When intermetallic Sr2MgAg2Zn (Ibam, no. 72) is calculated with r2SCAN meta-GGA, the states at the Fermi level per eV per atom of its element (Sr 4d) is 0.85, the states at the Fermi level per eV per atom of its element (Ag 4d) is 0.032 and the states at the Fermi level per eV per atom of its element (Zn 3d) is 0.004.